First-principles data

We ran transition-state theory on HSE06-D3(BJ)//r2SCAN+rVV10 on bis(ethylbenzene)molybdenum adsorbed on a full inhibitor layer of bis(dimethylamino)dimethylsilane (bound by SiMe2(NMe2)2 + H* → SiC4H12N* + C2H7N; 2.1 per nm²) on amorphous SiO2 surface with an OH density of 4.1 nm⁻² (slab cell with a surface area of 1.45 nm²) (remark: not checked against measurements; one patch of a glass that a learned potential made; the slab has a lower form; with estimated vibrations) and found that its E_a(molecular desorption, 250 °C) in the Arrhenius rate law is 0.65 eV, its log10 of the rate coefficient for molecular desorption in s⁻¹ at 150 °C is 10.7 and its log10 of the rate coefficient for molecular desorption in s⁻¹ at 250 °C is 12.2.

We ran PBE0-D3(BJ)//ωB97X-D3(BJ) on the gas-phase silylation Ir(EtCp)(chd) + SiH4 → Ir(SiH3)(chd) + EtCpH (EtCpH: 1-ethylcyclopentadiene, chd: 1,3-cyclohexadiene) (remark: not checked against measurements) and found that its ΔH of reaction at 298 K is 202.3 kJ/mol.

We ran scalar-relativistic ωB97M-V on a pair of neutral P and Ni atoms in vacuum (lowest electronic state found, head-on collision, vs. center-of-mass energy) (remark: not checked against measurements) and found that its turning-point distance for a collision energy of 1000 eV is 0.4658 Å and its turning-point distance for a collision energy of 3000 eV is 0.3117 Å.

When the reaction Al-O + NH3 → Al-NH2 + H-O of one molecule with one Al-O bond in Zr2Al2O7 (amorphous) (for cleavage of one typical Al–O bond of length 1.78 Å, Al center bound to 5 O, departing O bound to 2 Al and 1 Zr, angles at O of 95° and 136° to the bond) is calculated with transition-state theory on r2SCAN+rVV10 (remark: not checked against measurements; a learned potential made the glass; other bonds change too; the search is unsure in glasses with a metal; the attacked bond doesn't fully break; no tunnelling or back reaction), the log₁₀ k (k in s⁻¹, from the reactant complex, 400 °C) is 6.5 and the log₁₀ k (k in s⁻¹, from the reactant complex, 900 °C) is 9.5.

When the reaction Ir(MeCp)(cod)* + O* → Ir(cyclo[C(CH2)CHCHCHCH])(cod)* + OH* on Ir(111) (cod: 1,5-cyclooctadiene) is calculated with harmonic transition-state theory on r2SCAN+rVV10//rev-vdW-DF2 (remark: the same calculation in rev-vdW-DF2 missed its lab check on barriers), the log10 of the forward rate constant in site⁻¹ s⁻¹ at 200 °C and unit coverages is 1.8, the log10 of the forward rate constant in site⁻¹ s⁻¹ at 300 °C and unit coverages is 3.7, the log10 of the forward rate constant in site⁻¹ s⁻¹ at 400 °C and unit coverages is 5.0 and the log10 k_b (s⁻¹ per site, unit coverages) at 300 °C is -19.9.

When wurtzite AlN with Ca on 8.33% of the cation sites and Zr on 8.33% of the cation sites ((0001) film at -2% biaxial strain, one quasi-random Al40Ca4Zr4N48 cell) is calculated with DFT-PBEsol (remark: the same calculation in r2SCAN+rVV10 missed its lab check), the basal-plane high-frequency permittivity ε_∞,11, 3 ∥ c is 5.10 and the electronic contribution-only relative permittivity ε_∞,33, 3 ∥ c is 5.37.

When splitting of chemisorbed CH3CH(CH3)NCCH2 into adsorbed CH3C(CH3)NCCH2 and a hydrogen adatom on Si-terminated NiSi2(111) is calculated with optB88-vdW//rev-vdW-DF2 (remark: the same calculation in rev-vdW-DF2 missed its lab check), the forward activation barrier from the adsorbed reactant is 0.92 eV and the transition-state level on the energy profile, with the gas-phase reactant as zero is -1.32 eV.

We ran transition-state theory on r2SCAN+rVV10 (no better than guessing on published processes) on the initial uptake of trichloro(cyclopentadienyl)hafnium after the inhibitor bis(dimethylamino)dimethylsilane (100 Pa; a layer with a one-molecule gap in each cell wherever it stays) on bare W(110) vs. a-SiO2 (4.1 OH/nm²) (precursor pressure at the surface 10 Pa) (remark: this method missed its lab check on sticking probabilities; first steps on ideal surfaces, not a film's selectivity; one patch of a glass that a learned potential made; the slab has a lower form; this approach missed its lab check on selectivity; uptake on SiO2 may be too high; uptake on W(110) may be too high) and found that its decadic logarithm of the uptake rate ratio r(W(110))/r(SiO2) at 150 °C is 5.3, its decadic logarithm of the uptake rate ratio r(W(110))/r(SiO2) at 250 °C is 5.3 and its decadic logarithm of the uptake rate ratio r(W(110))/r(SiO2) at 350 °C is 5.3.

We ran ωB97M-V//ωB97X-D3(BJ) on the gas-phase dissociation Si(OH)2(OMe) → Si(OH)(OMe) + OH (remark: not checked against measurements) and found that its BDE at 0 K is 3.21 eV.

We ran HSE06 on r2SCAN geometries on an O vacancy (charge +1; the missing O was bonded to 3 In; nearest metals In at 2.1 Å, In at 2.3 Å, In at 2.4 Å, Ga at 3.6 Å and Zn at 3.7 Å) in low-density a-InGaZnO4 model with ρ = 5.53 g·cm⁻³ (remark: not checked against measurements; a learned potential made the glass; this form is never the stable one in HSE06) and found that its standard deviation σ of the entire In, Ga and H hyperfine pattern in ESR is 562.1 mT, its standard deviation of the full EPR spectrum due to In, Ga and H hyperfine splittings excluding the largest-contributing nucleus is 28.3 mT and its fractional spin participation ratio in a supercell of approximately 170 atoms is 0.032.

When a neutral B atom on Al's site in clean AlN(0001) 2x2, Al adatom model (lateral cell area of 1.00 nm²) is calculated with r2SCAN+rVV10, the mean length of the B atom's bonds to the host (in an adatom's place) is 2.09 Å, the mean length of the B atom's bonds to the host (in the top atomic layer (a site that bears an adatom)) is 1.78 Å, the mean length of the B atom's bonds to the host (in the top atomic layer (a threefold site)) is 1.54 Å, the average bond distance ⟨r⟩ to the surrounding host atoms for B in the third atomic plane is 1.66 Å and the mean length of the B atom's bonds to the host (in the fifth atomic layer) is 1.67 Å.

When Br substituting for N (Br_N) in wurtzite gallium(III) nitride (P63mc) (dopant-favourable growth limit, (Δμ_Br, Δμ_N) = (-1.31, -1.3) eV with respect to the elements) is calculated with r2SCAN with HSE06 band edges (remark: not converged with the cell's size; not checked against measurements), the defect formation energy at the valence band maximum (q = +2) is -0.42 eV and the formation energy ΔE_f with the Fermi level at the center of the bandgap is 2.79 eV.